Calculated properties

With r2SCAN on HSE06 geometries, we obtain for a vanadium interstitial in Si (q = +2, S = 3/2, approximately Td symmetry) an integrated spin density summed over all Si sites of 0.79 electrons and an integrated spin density summed over all V sites of 2.21 electrons.